Al2SbAs [P-4m2], Sn on Sb's site, an ordered alloy; G₀W₀@r²SCAN + r²SCAN+rVV10 relaxation energies (remark: spin-orbit coupling matters here, and is left out; not converged with the cell's size; not checked against measurements); ε(0/−1) − E_v: 0.65 eV
cubic SrTiO3 [Pm-3m], Co on Ti's site; HSE06 (remark: less sure for a partly filled d or f shell; the host's gap is unsure; this method missed its lab check); ε(+3/−1) − E_v: 0.66 eV; E_c − ε(+3/−1): 2.67 eV
aluminum antimonide, Sr substituting for Al; DD-RSH-CAM (remark: spin-orbit coupling matters here, and is left out; this method missed its lab check); ε(0/−1) − E_v: 0.61 eV; E_c − ε(0/−1): 1.18 eV
rhombohedral lithium niobate [R3c], Cd substituting for Nb; HSE06 (remark: the host's gap is unsure); ε(+1/−3) − E_v: 1.70 eV; E_c − ε(+1/−3): 3.43 eV
Mn_Mo with adjacent adsorbed H in monolayer 2H-MoSe2 without substrate; HSE06 (remark: the same atoms are lower as another defect; such values missed their lab check); ε(+1/0) − E_v: 0.50 eV; E_c − ε(+1/0): 1.47 eV; (+1/0) charge transition level relative to the vacuum level: -5.22 eV; ε(0/−1) − E_v: 1.27 eV; E_c − ε(0/−1): 0.70 eV; (0/-1) charge transition level relative to the vacuum level: -4.45 eV
diamond (carbon), substitutional Cd, net spin 2 μB at charge 0 and 1 μB at charge -1; r2SCAN (remark: this method missed its lab check); ε(0/−1) − E_v: 2.14 eV; E_c − ε(0/−1): 2.22 eV
additional molybdenum atom in the amorphous As2Se3 matrix, mean over cells' lowest sites; PBEsol on r²SCAN geometries (remark: not checked against measurements; a learned potential made the glass; the guest binds to a flaw of the glass in some cells; inside a band); ε(+5/+4) − E_v: -0.66 eV; ε(+4/+2) − E_v: -0.35 eV
corundum (aluminum oxide), Li substituting for Al, net spin 1 μB at charge +1 and 0 μB at charge 0; r2SCAN (remark: the spin is unsure; this method missed its lab check); ε(+1/0) − E_v: 0.19 eV; E_c − ε(+1/0): 6.96 eV
AlGa7As8 [F-43m], Sr substituting for Al, an ordered alloy; r²SCAN with HSE06 band edges (remark: spin-orbit coupling matters here, and is left out; this method missed its lab check); ε(0/−1) − E_v: 0.51 eV; E_c − ε(0/−1): 0.98 eV
copper(I) oxide [Pn-3m], Zn substituting for Cu neighboring Zn substituting for Cu, in its lowest form at each charge; HSE06 (remark: the pair may not be bound; not checked against measurements); ε(+2/+1) − E_v: 0.70 eV; pressure dependence of the (+2/+1) level above E_V, d(E_T − E_V)/dP: 12 meV/GPa; d(E_C − E_T)/dp, +2/+1 level: 12 meV/GPa
orthorhombic antimony sulfide, interstitial Al; HSE06 (remark: a lower state may be missing; this method missed its lab check); ε(+3/+1) − E_v: 1.01 eV; E_c − ε(+3/+1): 0.83 eV
zircon-type ZrSiO4, interstitial Ti; DD-RSH-CAM (remark: a lower state may be missing; less sure for a partly filled d or f shell; this method missed its lab check); ε(+4/+3) − E_v: 2.92 eV; E_c − ε(+4/+3): 5.07 eV; ε(+3/+2) − E_v: 4.41 eV; E_c − ε(+3/+2): 3.58 eV; ε(+2/+1) − E_v: 5.82 eV; E_c − ε(+2/+1): 2.18 eV
GaAl7N8 [Cm], interstitial Cr, an ordered alloy; r²SCAN with HSE06 band edges (remark: a lower state may be missing; less sure for a partly filled d or f shell; a charge may not be stable; the host's gap may be too narrow); ε(0/−2) − E_v: 5.09 eV; E_c − ε(0/−2): 0.14 eV
cristobalite-like germanium diselenide [I-42d], Sr substituting for Ge; DD-RSH-CAM (remark: a charge may not be stable); ε(+4/+2) − E_v: 0.14 eV; E_c − ε(+4/+2): 2.71 eV
Si2N2O [Cmc21], Mn on Si's site, net spin 3 μB at charge 0 and 4 μB at charge -1; r2SCAN (remark: this method missed its lab check); ε(0/−1) − E_v: 1.97 eV; E_c − ε(0/−1): 3.66 eV
low quartz (silica), N substituting for O neighboring interstitial Li, in its lowest form at each charge; HSE06 (remark: not checked against measurements); ε(+1/0) − E_v: 2.30 eV; pressure dependence of the (+1/0) level above E_V, d(E_T − E_V)/dP: 29 meV/GPa; d(E_C − E_T)/dp, +1/0 level: 76 meV/GPa